Simulation summary

Q: What does DFT (PBEsol) give for CdO (Fm-3m) (-1.6% uniaxial strain along [001])?
A: The lowest optical phonon frequency at Γ (imaginary shown as negative) is 235.4 cm⁻¹.